Computed values

SiCl₂CH₃* → SiClCH₃* + Cl* on the Si-terminated NiSi₂(111) surface by harmonic transition-state theory on RPBE//rev-vdW-DF2 => log10 of the forward rate constant in s⁻¹ (200 °C) 1.3, log10 of the forward rate constant in s⁻¹ (300 °C) 3.2, log10 of the forward rate constant in s⁻¹ (400 °C) 4.6, log10 of the backward rate constant in s⁻¹ (300 °C, per site at unit coverages) 3.8
dissociation of adsorbed RuO$_3$ into adsorbed RuO$_2$ and O on N-precovered Ru(0001) (5.9 N atoms per nm²), lateral cell area: 1.02 nm² by harmonic transition-state theory on optB88-vdW//rev-vdW-DF2 (remark: the same calculation in rev-vdW-DF2 missed its lab check on clean surfaces' barriers) => log10 of the forward rate constant in s⁻¹ (200 °C) 10.9, log10 of the forward rate constant in s⁻¹ (300 °C) 11.3, log10 of the forward rate constant in s⁻¹ (400 °C) 11.5, log10 of the backward rate constant in s⁻¹ (300 °C, per site at unit coverages) 7.8
surface reaction BC(ads) → B(ads) + C(ads) on Al$_3$Ta(110) with Al termination by harmonic transition-state theory on r²SCAN+rVV10//rev-vdW-DF2 (remark: the same calculation in rev-vdW-DF2 missed its lab check on barriers) => log10 of the forward rate constant in s⁻¹ (200 °C) -11.4, log10 of the forward rate constant in s⁻¹ (300 °C) -7.2, log10 of the forward rate constant in s⁻¹ (400 °C) -4.2, log10 of the backward rate constant in s⁻¹ (300 °C, per site at unit coverages) 8.1
the reaction Ir(acac)* + O* → Ir(CH3C(O)CC(CH3)O)* + OH* on Ir(111), acac: acetylacetonate by harmonic transition-state theory on optB88-vdW//rev-vdW-DF2 (remark: the same calculation in rev-vdW-DF2 missed its lab check on barriers) => log10 of the forward rate constant in s⁻¹ (200 °C, per site at unit coverages) 5.1, log10 of the forward rate constant in s⁻¹ (300 °C, per site at unit coverages) 6.6, log10 of the forward rate constant in s⁻¹ (400 °C, per site at unit coverages) 7.7, log10 of the backward rate constant in s⁻¹ (300 °C, per site at unit coverages) 7.9
elementary step NH$_3$* + Br* → NH$_2$* + HBr* on Al/Sc-terminated Al$_3$Sc(111) by harmonic transition-state theory on rev-vdW-DF2 (remark: this method missed its lab check on barriers) => log10 of the forward rate constant in s⁻¹ (200 °C, per site at unit coverages) -3.6, log10 of the forward rate constant in s⁻¹ (300 °C, per site at unit coverages) -1.0, log10 of the forward rate constant in s⁻¹ (400 °C, per site at unit coverages) 0.9, log10 of the backward rate constant in s⁻¹ (300 °C, per site at unit coverages) 10.8
the reaction CH2CN* → CHCN* + H* on N/Ti-terminated TiN(100) by harmonic transition-state theory on RPBE//rev-vdW-DF2 => log10 of the forward rate constant in s⁻¹ (200 °C) -6.2, log10 of the forward rate constant in s⁻¹ (300 °C) -2.9, log10 of the forward rate constant in s⁻¹ (400 °C) -0.6, log10 of the backward rate constant in s⁻¹ (300 °C, per site at unit coverages) 7.1
surface reaction cyclo[C(CHCH$_3$)CHCHCHCH](ads) → cyclo[C(CHCH$_2$)CHCHCHCH](ads) + H(ads) on Mo(110) by harmonic transition-state theory on RPBE//rev-vdW-DF2 => log10 of the forward rate constant in s⁻¹ (200 °C) 10.0, log10 of the forward rate constant in s⁻¹ (300 °C) 10.5, log10 of the forward rate constant in s⁻¹ (400 °C) 10.9, log10 of the backward rate constant in s⁻¹ (300 °C, per site at unit coverages) 4.3, log10 of the reaction probability per collision from the gas (300 °C) 0.0
splitting of chemisorbed SiF$_3$ into adsorbed SiF$_2$ and a fluorine adatom on Si-terminated NbSi$_2$(10$\bar{1}$2) by harmonic transition-state theory on RPBE//rev-vdW-DF2 => log10 of the forward rate constant in s⁻¹ (200 °C) 9.4, log10 of the forward rate constant in s⁻¹ (300 °C) 10.1, log10 of the forward rate constant in s⁻¹ (400 °C) 10.6, log10 of the backward rate constant in s⁻¹ (300 °C, per site at unit coverages) 13.1
surface reaction HCHO(a) → CH$_2$(a) + O(a) on the Si termination of hexagonal MoSi$_2$(10$\bar{1}$1) by harmonic transition-state theory on optB88-vdW//rev-vdW-DF2 (remark: the same calculation in rev-vdW-DF2 missed its lab check on barriers) => log10 of the forward rate constant in s⁻¹ (200 °C) 4.2, log10 of the forward rate constant in s⁻¹ (300 °C) 5.7, log10 of the forward rate constant in s⁻¹ (400 °C) 6.8, log10 of the backward rate constant in s⁻¹ (300 °C, per site at unit coverages) -3.9, log10 of the reaction probability per collision from the gas (300 °C) 0.0
reaction RhCl(CO)$_2$* + H* → Rh(CO)$_2$* + HCl* on Rh(111) precovered with 6.0 H per nm², lateral cell area: 1.01 nm² by harmonic transition-state theory on optB88-vdW//rev-vdW-DF2 (remark: the same calculation in rev-vdW-DF2 missed its lab check on clean surfaces' barriers; only an estimate, as no saddle converged; may be too fast, as any rise to the separated fragments isn't counted) => log10 of the forward rate constant in s⁻¹ (200 °C, per site at unit coverages) -1.6, log10 of the forward rate constant in s⁻¹ (300 °C, per site at unit coverages) 1.3, log10 of the forward rate constant in s⁻¹ (400 °C, per site at unit coverages) 3.4
the reaction CH3CNCH3* → CH3NCCH2* + H* on Cu(111) by harmonic transition-state theory on RPBE//rev-vdW-DF2 => log10 of the forward rate constant in s⁻¹ (200 °C) -5.0, log10 of the forward rate constant in s⁻¹ (300 °C) -2.0, log10 of the forward rate constant in s⁻¹ (400 °C) 0.1, log10 of the backward rate constant in s⁻¹ (300 °C, per site at unit coverages) 7.2
the reaction AlH(CH3)2Cl* → AlH(CH3)2* + Cl* on Al/Ir-terminated IrAl(110) by harmonic transition-state theory on optB88-vdW//rev-vdW-DF2 (remark: the same calculation in rev-vdW-DF2 missed its lab check on barriers; a bond is so stretched that an adsorbate may be little more than its pieces) => log10 of the forward rate constant in s⁻¹ (200 °C) 9.0, log10 of the forward rate constant in s⁻¹ (300 °C) 9.7, log10 of the forward rate constant in s⁻¹ (400 °C) 10.2, log10 of the backward rate constant in s⁻¹ (300 °C, per site at unit coverages) 9.2
TaBr$_4$* dissociation to TaBr$_3$* + Br* over ε-TaN(10$\bar{1}$1) with N termination by harmonic transition-state theory on r²SCAN+rVV10//rev-vdW-DF2 (remark: the same calculation in rev-vdW-DF2 missed its lab check on barriers) => log10 of the forward rate constant in s⁻¹ (200 °C) 10.4, log10 of the forward rate constant in s⁻¹ (300 °C) 10.8, log10 of the forward rate constant in s⁻¹ (400 °C) 11.0, log10 of the backward rate constant in s⁻¹ (300 °C, per site at unit coverages) 3.7
H loss from adsorbed CH$_2$C to give CHC* and H* on β-Mo$_2$N(001) with Mo/N termination by harmonic transition-state theory on RPBE//rev-vdW-DF2 (remark: the program warned about an electronic state) => log10 of the forward rate constant in s⁻¹ (200 °C) 4.7, log10 of the forward rate constant in s⁻¹ (300 °C) 6.2, log10 of the forward rate constant in s⁻¹ (400 °C) 7.3, log10 of the backward rate constant in s⁻¹ (300 °C, per site at unit coverages) 9.2
the reaction Ta((CH3)3CN)(N(CH3)2)3* + H* → Ta((CH3)3CN)(N(CH3)2)2* + HN(CH3)2* on Si-terminated TaSi2(10-12) by harmonic transition-state theory on rev-vdW-DF2 (remark: this method missed its lab check on barriers; the saddle is only one stage's, and another may be higher; DFT didn't follow the whole path) => log10 of the forward rate constant in s⁻¹ (200 °C, per site at unit coverages) 0.8, log10 of the forward rate constant in s⁻¹ (300 °C, per site at unit coverages) 3.1, log10 of the forward rate constant in s⁻¹ (400 °C, per site at unit coverages) 4.7, log10 of the backward rate constant in s⁻¹ (300 °C, per site at unit coverages) -6.7
SiI$_3$CH$_3$(ads) → CH$_3$(ads) + SiI$_3$(ads) on Mo$_3$Si(110) with Si termination by harmonic transition-state theory on RPBE//rev-vdW-DF2 => log10 of the forward rate constant in s⁻¹ (200 °C) -5.8, log10 of the forward rate constant in s⁻¹ (300 °C) -2.5, log10 of the forward rate constant in s⁻¹ (400 °C) -0.2, log10 of the backward rate constant in s⁻¹ (300 °C, per site at unit coverages) -6.3, log10 of the reaction probability per collision from the gas (300 °C) -16.0
Al(C$_2$H$_5$)$_3$Cl* → Al(C$_2$H$_5$)$_2$Cl* + C$_2$H$_5$* on Al/Rh-terminated RhAl(110) by harmonic transition-state theory on rev-vdW-DF2 (remark: this method missed its lab check on barriers) => log10 of the forward rate constant in s⁻¹ (200 °C) 10.6, log10 of the forward rate constant in s⁻¹ (300 °C) 10.9, log10 of the forward rate constant in s⁻¹ (400 °C) 11.1, log10 of the backward rate constant in s⁻¹ (300 °C, per site at unit coverages) 3.9
*CH$_2$CHC(O)CHCHCHC + *O → *CH$_2$CHC(O)CHCCHC + *OH on Ni(111) by harmonic transition-state theory on r²SCAN+rVV10//rev-vdW-DF2 (remark: the same calculation in rev-vdW-DF2 missed its lab check on barriers; close to its periodic image, so may depend on the cell's size) => log10 of the forward rate constant in s⁻¹ (200 °C, per site at unit coverages) -0.6, log10 of the forward rate constant in s⁻¹ (300 °C, per site at unit coverages) 1.8, log10 of the forward rate constant in s⁻¹ (400 °C, per site at unit coverages) 3.6
reaction Ti(N(CH3)2)2Cl2* + H* → Ti(N(CH3)2)2Cl* + HCl* on Al-terminated γ-TiAl(110) by harmonic transition-state theory on RPBE//rev-vdW-DF2 (remark: may include the slab's own magnetism) => log10 of the forward rate constant in s⁻¹ (200 °C, per site at unit coverages) -8.7, log10 of the forward rate constant in s⁻¹ (300 °C, per site at unit coverages) -4.8, log10 of the forward rate constant in s⁻¹ (400 °C, per site at unit coverages) -2.0, log10 of the backward rate constant in s⁻¹ (300 °C, per site at unit coverages) 4.1
SiCHCH$_2$(ads) → CH$_2$CH(ads) + Si(ads) on Al-terminated θ-phase CuAl$_2$(001) by harmonic transition-state theory on RPBE//rev-vdW-DF2 (remark: the surface itself rearranges) => log10 of the forward rate constant in s⁻¹ (200 °C) 7.0, log10 of the forward rate constant in s⁻¹ (300 °C) 8.2, log10 of the forward rate constant in s⁻¹ (400 °C) 9.0, log10 of the backward rate constant in s⁻¹ (300 °C, per site at unit coverages) 0.1
the reaction CH3CH2OH* + F* → CH3CH2O* + HF* on W(110) by harmonic transition-state theory on r²SCAN+rVV10//rev-vdW-DF2 (remark: the same calculation in rev-vdW-DF2 missed its lab check on barriers; a lower minimum lies just before the saddle) => log10 of the forward rate constant in s⁻¹ (200 °C, per site at unit coverages) 9.4, log10 of the forward rate constant in s⁻¹ (300 °C, per site at unit coverages) 10.0, log10 of the forward rate constant in s⁻¹ (400 °C, per site at unit coverages) 10.5
splitting of surface-bound SiIOC(CH$_3$)(CHC(CH$_3$)(O)) into surface-bound SiOC(CH$_3$)(CHC(CH$_3$)(O)) and one I adatom on the CsCl-type RuSi(110) slab terminated by Ru and Si by harmonic transition-state theory on optB88-vdW//rev-vdW-DF2 (remark: the same calculation in rev-vdW-DF2 missed its lab check on barriers) => log10 of the forward rate constant in s⁻¹ (200 °C) 9.3, log10 of the forward rate constant in s⁻¹ (300 °C) 9.7, log10 of the forward rate constant in s⁻¹ (400 °C) 10.0, log10 of the backward rate constant in s⁻¹ (300 °C, per site at unit coverages) 9.1
the reaction SiCl* + H* → HCl* + Si* on Co/Si-terminated CoSi(100) precovered with 16.2 Si per nm², 1.17 nm² cell by harmonic transition-state theory on RPBE//rev-vdW-DF2 (remark: the surface itself rearranges; the layer rearranges into a lower form than its reference; an adsorbed state may be short-lived; the barrier may be far too high, as the path may not begin at the reactant's lowest pose; the layer is metastable) => log10 of the forward rate constant in s⁻¹ (200 °C, per site at unit coverages) -11.4, log10 of the forward rate constant in s⁻¹ (300 °C, per site at unit coverages) -7.1, log10 of the forward rate constant in s⁻¹ (400 °C, per site at unit coverages) -4.0
the reaction CNH2* → NH2* + C* on Hf/N-terminated HfN(100) by harmonic transition-state theory on r²SCAN+rVV10//rev-vdW-DF2 (remark: the same calculation in rev-vdW-DF2 missed its lab check on barriers; the program warned about an electronic state) => log10 of the forward rate constant in s⁻¹ (200 °C) 8.5, log10 of the forward rate constant in s⁻¹ (300 °C) 9.3, log10 of the forward rate constant in s⁻¹ (400 °C) 10.0, log10 of the backward rate constant in s⁻¹ (300 °C, per site at unit coverages) -1.3
elementary step AlH(CH$_3$)$_2$* + TiBr$_4$* → AlH(CH$_3$)$_2$Br* + TiBr$_3$* on Al-terminated Al$_3$Ti(110) by harmonic transition-state theory on RPBE//rev-vdW-DF2 (remark: the program warned about an electronic state) => log10 of the forward rate constant in s⁻¹ (200 °C, per site at unit coverages) 8.4, log10 of the forward rate constant in s⁻¹ (300 °C, per site at unit coverages) 9.2, log10 of the forward rate constant in s⁻¹ (400 °C, per site at unit coverages) 9.8, log10 of the backward rate constant in s⁻¹ (300 °C, per site at unit coverages) 10.0
reaction cyclo[CH2CH2CH2CH2CH]* → cyclo[CH2CH2CH2CHCH]* + H* on Si-terminated ZrSi2(021) (axes c < a < b) by harmonic transition-state theory on r²SCAN+rVV10//rev-vdW-DF2 (remark: the same calculation in rev-vdW-DF2 missed its lab check on barriers) => log10 of the forward rate constant in s⁻¹ (200 °C) -2.0, log10 of the forward rate constant in s⁻¹ (300 °C) 0.5, log10 of the forward rate constant in s⁻¹ (400 °C) 2.3, log10 of the backward rate constant in s⁻¹ (300 °C, per site at unit coverages) 0.4
the reaction SiH3I* → SiH2I* + H* on Si/Ti-terminated Ti5Si3(0001) by harmonic transition-state theory on RPBE//rev-vdW-DF2 (remark: its magnetic state may differ from rev-vdW-DF2's; the program warned about an electronic state; an adsorbate has partly split; the barrier may be too low, as DFT didn't follow the whole path; it probably has a faster way to split) => log10 of the forward rate constant in s⁻¹ (200 °C) 9.5, log10 of the forward rate constant in s⁻¹ (300 °C) 10.2, log10 of the forward rate constant in s⁻¹ (400 °C) 10.7
splitting of chemisorbed CH$_2$OH into adsorbed CHOH and a hydrogen adatom on Si-terminated CoSi$_2$(111) by harmonic transition-state theory on optB88-vdW//rev-vdW-DF2 (remark: the same calculation in rev-vdW-DF2 missed its lab check on barriers) => log10 of the forward rate constant in s⁻¹ (200 °C) 7.9, log10 of the forward rate constant in s⁻¹ (300 °C) 8.7, log10 of the forward rate constant in s⁻¹ (400 °C) 9.2, log10 of the backward rate constant in s⁻¹ (300 °C, per site at unit coverages) 9.6
surface reaction SiOC(CH$_3$)(CHC(CH$_3$)(O))(ads) → acac(ads) + Si(ads) on Co(0001), acac: acetylacetonate by harmonic transition-state theory on RPBE//rev-vdW-DF2 => log10 of the forward rate constant in s⁻¹ (200 °C) 3.8, log10 of the forward rate constant in s⁻¹ (300 °C) 5.3, log10 of the forward rate constant in s⁻¹ (400 °C) 6.4, log10 of the backward rate constant in s⁻¹ (300 °C, per site at unit coverages) 9.2
SiCl$_2$CH$_2$CHCH$_2$(ads) → CH$_2$CHCH$_2$(ads) + SiCl$_2$(ads) on IrSi(011) with Si termination, axes b < a < c by harmonic transition-state theory on RPBE//rev-vdW-DF2 => log10 of the forward rate constant in s⁻¹ (200 °C) 5.1, log10 of the forward rate constant in s⁻¹ (300 °C) 6.6, log10 of the forward rate constant in s⁻¹ (400 °C) 7.7, log10 of the backward rate constant in s⁻¹ (300 °C, per site at unit coverages) 3.6
SiHF(ads) → SiF(ads) + H(ads) on C54-TiSi$_2$(131) (Si/Ti termination, a < b < c) by harmonic transition-state theory on RPBE//rev-vdW-DF2 => log10 of the forward rate constant in s⁻¹ (200 °C) 9.6, log10 of the forward rate constant in s⁻¹ (300 °C) 10.3, log10 of the forward rate constant in s⁻¹ (400 °C) 10.8, log10 of the backward rate constant in s⁻¹ (300 °C, per site at unit coverages) 11.5
reaction Al(N(CH3)2)(acac)* → Al(acac)* + N(CH3)2* on Al-terminated RuAl(100), acac: acetylacetonate by harmonic transition-state theory on optB88-vdW//rev-vdW-DF2 (remark: the same calculation in rev-vdW-DF2 missed its lab check on barriers) => log10 of the forward rate constant in s⁻¹ (200 °C) 1.8, log10 of the forward rate constant in s⁻¹ (300 °C) 3.9, log10 of the forward rate constant in s⁻¹ (400 °C) 5.4, log10 of the backward rate constant in s⁻¹ (300 °C, per site at unit coverages) 10.3